First-principles data

PBEsol on HSE06 geometries predicts that the complex formed by C on the Si site and C on the O site in α-quartz silicon(IV) oxide (No. 154) (charge -1, spin 1/2, about C1 symmetry, nucleus: C with 1 C at 1.50 Å and 2 Si at 1.85 to 2.08 Å, part of the defect and with the most spin) (remark: this charge is never the stable one) has a carbon-13 contact hyperfine coupling of 78.9 MHz, a dipolar part of the ¹³C hyperfine interaction, (A∥ − A_iso)/2 of 68.1 MHz and a spin-up minus spin-down electron count in the atom's Voronoi cell of 0.780 electrons. r²SCAN predicts that a Ga atom (bonded to 5 O; 2.69 Å from the defect) at an O vacancy (charge +2; the missing O was bonded to 1 Ga and 2 Zn; nearest metals Zn at 2.2 Å, Zn at 2.4 Å, Ga at 2.5 Å, Ga at 2.7 Å and Ga at 2.7 Å) in melt-quenched amorphous InGaZnO4 (quench rate 270 K/ps) (remark: such values missed their lab check; a learned potential made the glass; includes a lasting rearrangement of the glass) has a ⁷¹Ga QCC (C_Q) of 16.4 MHz and an EFG asymmetry parameter η of 0.71. optB88-vdW//rev-vdW-DF2 predicts that the splitting of adsorbed SiClOH into adsorbed SiOH and one chlorine adatom on the silicon-terminated (10-11) plane of hexagonal MoSi2 (remark: not checked against measurements) has a surface reaction energy ΔE, each adsorbate in its own cell of -0.28 eV. transition-state theory on rev-vdW-DF2//r2SCAN+rVV10 gives the reaction SiH2Cl2(g) → SiHCl2* + H* (dissociative adsorption) at the two atoms of one dimer (bare Si and bare Si) on clean dimer-reconstructed Si(001)-2×1, four dimers per supercell (in-plane supercell area 1.18 nm²) (remark: r2SCAN+rVV10 missed its lab check on barriers; a barrierless path may exist) a log10 of the number of barrier crossings per second per free site from the gas at 1 Torr, 400 °C of 1.5, a log10 of the number of barrier crossings per second per free site from the gas at 1 Torr, 600 °C of 1.6, a log10 of the number of barrier crossings per second per free site from the gas at 1 Torr, 800 °C of 1.7, a log10 of the number of barrier crossings per second per free site from the gas at 1 Torr, 1000 °C of 1.8, a log10 of the rate constant in s⁻¹ from the adsorbed state at 400 °C of 9.8 and a log10 of the rate constant in s⁻¹ from the adsorbed state at 600 °C of 10.4. r2SCAN+rVV10 predicts that O2 occupying one Se site in an unsupported 1T-phase SnSe2 monolayer (remark: not checked against measurements) has a neutral defect formation energy referenced to O2 gas and solid Se of -2.45 eV. r2SCAN+rVV10 gives Pca2_1 Hf0.5Zr0.5O2:(La,Gd) with 3.12% La and 3.12% Gd on the cation sublattice and 1.56% charge-compensating V_O on the O sublattice (stress-free, Hf15Zr15LaGdO63 SQS supercell, one configuration) an effective coordination number of gadolinium of 6.8, a mean bond length around Gd of 2.296 Å, an effective coordination number of oxygen of 3.4 and a mean bond length around O of 2.142 Å. LAK on r2SCAN geometries predicts that an O atom (bonded to 2 In, 1 Ga and 1 Zn; 2.93 Å from the defect) at an O vacancy (charge 0; the missing O was bonded to 1 In, 1 Ga and 2 Zn; nearest metals In at 1.4 Å, Zn at 1.8 Å, Zn at 2.6 Å, Ga at 3.0 Å and Ga at 3.6 Å) in amorphous 3:1:2 indium-gallium-zinc oxide (remark: such values missed their lab check; a learned potential made the glass) has an oxygen-17 quadrupolar coupling C_Q of 3.14 MHz. r²SCAN gives a Si dangling bond (backed by three Si) near the interface of SiO2 on Si(001) (0.7 Å into the Si from interface 2, total charge 0, reaction: Si-H → bare Si + H on a nearby anion) (remark: one path at one site in one model; the same calculation in HSE06 missed its lab check) a forward activation energy of 2.35 eV.